Simulation summary

At the transition-state theory on optB88-vdW//r2SCAN+rVV10 level, trimethylaluminium adsorbed on a full inhibitor layer of bis(dimethylamino)dimethylsilane (bound by SiMe2(NMe2)2 + H* → SiC4H12N* + C2H7N; 2.1 per nm²) on amorphous SiO$_2$ with 4.1 OH/nm² (lateral cell area 1.45 nm², under 10 Pa of gas) (remark: not checked against measurements; one patch of a glass that a learned potential made; the slab has a lower form; with estimated vibrations) shows a log10 of the equilibrium site occupancy (fraction of sites) by the intact molecule at 250 °C, neglecting reactions of -2.6.

At the PBEsol on HSE06 geometries level, a technetium substitutional in diamond cubic silicon (charge 0, spin 1/2, about D2d symmetry, nucleus: Tc with 4 Si at 2.37 Å, part of the defect and with the most spin) (remark: transition-metal guests' couplings missed their lab check; another electronic state than HSE06's; not a gapped ground state in this method; the orbital term is left out, and may be large) shows an isotropic ⁹⁹Tc hyperfine coupling a of -3.10 MHz and an axial ⁹⁹Tc hyperfine coupling b (A∥ = a + 2b) of 0.10 MHz.

According to r2SCAN+rVV10, a C atom (bonded to H, 2 C and Ru; C-C 1.43 to 1.51 Å, C-Ru 2.22 Å; one of 2 alike) of gaseous tricarbonyl(1,3-cyclohexadiene)ruthenium (Ru(chd)(CO)3) (isolated molecule) has a d(C–H) of 1.09 Å.

At the r2SCAN+rVV10 level, pseudomorphic Pd on monolayer WSe2 (remark: this method missed its lab check on wetting; this method wrongly makes the bulk metal magnetic) shows an energy per atom to add ML 1, referenced to strain-free bulk metal (negative if wetting) of 1.65 eV, an incremental formation energy per atom of layer 2 vs. unstrained bulk metal of 0.53 eV, an incremental formation energy per atom of layer 3 vs. unstrained bulk metal of 0.33 eV and a formation energy of the first monolayer per unit area, from the bulk metal and the bare substrate of 2.81 J/m2.

At the r2SCAN level, a defect pair of hydrogen at an interstitial site and germanium incorporated on the silicon sublattice in beta-silicon nitride (minimum-energy configuration at every charge state) (remark: not checked against measurements) shows a charge-state +1 relaxation volume, Fermi level pinned to the valence band edge of 6.0 Å³, a V$_{rel}$ (q = +1, E$_F$ = CBM) of 8.3 Å³, a ∂E^f/∂ε$_{biax}$, (001) plane, tensile ε > 0, q = +1, E$_F$ = VBM of -167 meV/%, a dE_f/dε for uniaxial stress ∥ [100] (ε > 0 in tension, q = +1, E$_F$ = E$_{VBM}$, min. over orientations) of -58 meV/% and a max. dE_f/dε over orientations (uniaxial stress ∥ [100], tensile ε > 0, q = +1, E$_F$ = E$_{VBM}$) of -38 meV/%.

At the r2SCAN+rVV10 level, an inhibitor layer of butyltrihydroxysilane (bound by Si(nBu)(OH)3 → SiC4H11O3* + ½ H2) on bare Mo(110) (1.54 nm² cell, 0.7 molecules per nm²) shows a mean surface-adsorbate O-Mo bond length of 2.26 Å, a mean fragment charge (Bader) for the largest adsorbed piece of a molecule of -0.76 e and a change in surface dipole moment per simulation cell from the uninhibited surface (positive when its positive end faces outward) of 0.57 e Å.

At the PBEsol at r2SCAN's lattice level, a defect pair of silicon incorporated on the hafnium sublattice and sulfur incorporated on the oxygen sublattice in m-hafnia (q = 0, 4-coordinate O site, point group C1) shows an average distance between the defect Si atom and 2 neighboring O atoms of 1.693 Å.

According to HSE06, Sb_Ga in free-standing monolayer GaS (remark: not checked against measurements) has a formation energy of the neutral defect relative to solid Sb and solid Ga of 2.92 eV.

According to HISS, defect complex of an oxygen vacancy and an added nitrogen atom near the a-Al$_2$O$_3$/a-InGaZnO$_4$ heterointerface (5.1 Å into the a-Al$_2$O$_3$ from interface 2) (remark: one site in one model; not checked against measurements) has a dissociation energy for release of a free N atom, defect charge q = 0 in both initial and final states of 5.31 eV.

According to rev-vdW-DF2, atomic I coadsorbed with a pre-existing Si adlayer (7.3 atoms nm⁻²) on Si-terminated tetragonal MoSi$_2$(112) (1.24 nm² surface supercell) (remark: the surface itself rearranges; the layer rearranges into a lower form than its reference; the search may have missed a lower arrangement of the layer) has a shortest adsorbate-to-substrate I–Si bond distance of 2.55 Å.

According to DLPNO-CCSD(T)/CBS//B3LYP-D4 plus ωB97M-V/SMD solvation, the aqueous cleavage of the Si-F bond of Si(OSiH3)(OH)2-F (a cluster model of fluorinated SiO2) by water (pure water, 3 explicit water molecules added, via the associative pathway) (remark: this method missed its lab check) has a ΔG of the product complex vs. separated reactants (25 °C) of 37.3 kJ/mol.

According to HSE06 ΔSCF on r2SCAN+rVV10 geometries, a Cl atom (bonded to Hf, and to In of the surface; one of 2 alike) of intact adsorbed HfCl4 on bare InP(110) (coverage 0.68 per nm²) (remark: its lab check passed, but had no case like this) has a Cl 2p3/2 binding energy (referenced to the vacuum level of the adsorbate-free surface, calibrated to one measured line) of 203.84 eV.

At the transition-state theory with Eckart tunneling on PW6B95-D3(BJ)//ωB97X-D3(BJ) level, the gas-phase oxidative addition Co(CO)2(NO) + SiH2Cl2 → CoH(SiHCl2)(CO)2(NO) (remark: the same calculation in ωB97M-V missed its lab check on rates; in ωB97M-V at 300 °C it's limited by the product's own Gibbs energy, so only an upper bound; spin-contaminated; part of the path wasn't followed, so the barrier may be higher; overstated, as the saddle lies below the reactants; may be far slower at low pressure; the bond is only partly broken in the product) shows a log₁₀ of the rate coefficient in cm³ molecule⁻¹ s⁻¹ at 100 °C in the high-pressure limit of -10.1, a log₁₀ of the rate coefficient in cm³ molecule⁻¹ s⁻¹ at 200 °C in the high-pressure limit of -11.2, a log₁₀ of the rate coefficient in cm³ molecule⁻¹ s⁻¹ at 300 °C in the high-pressure limit of -11.9 and a log₁₀ of the rate coefficient in cm³ molecule⁻¹ s⁻¹ at 400 °C in the high-pressure limit of -12.4.

At the RPBE//rev-vdW-DF2 level, the Ru(OH)* + H* → Ru* + H$_2$O* step on the Al-terminated (100) facet of RuAl (remark: this method puts whole depositions too far uphill) shows a ΔE of reaction with adsorbates at infinite separation of 0.57 eV.

According to r2SCAN+rVV10 on r2SCAN geometries, interstitially incorporated Ru in amorphous Nb$_2$O$_5$ (defect charge +2, E$_F$ at mid-gap, mean over cells (lowest-energy site in each)) (remark: not checked against measurements; a learned potential made the glass; an electronic state is unsure; the glass settled further in some cells) has a solution energy with bulk ruthenium as the reference state of -0.17 eV and a formation energy with μ_Ru set to the energy of an isolated Ru atom of -6.84 eV.

At the r2SCAN level, a Zn atom (bonded to 5 O; 2.28 Å from the defect) at an O vacancy holding one H (charge -1; as H on metal; the missing O was bonded to 2 In, 1 Ga and 1 Zn; nearest metals In at 2.0 Å, In at 2.2 Å, Ga at 2.2 Å, Zn at 2.3 Å and Ga at 3.5 Å) in amorphous phase of In-Ga-Zn-O with 1:3:2 cation stoichiometry (remark: such values missed their lab check; a learned potential made the glass; metals trap two of the electrons, and in HSE06 such forms are almost never as stable as charge +1; the sign means little, as η is near 1) shows a zinc-67 quadrupolar coupling C_Q of -8.3 MHz and an EFG asymmetry parameter η of 0.93.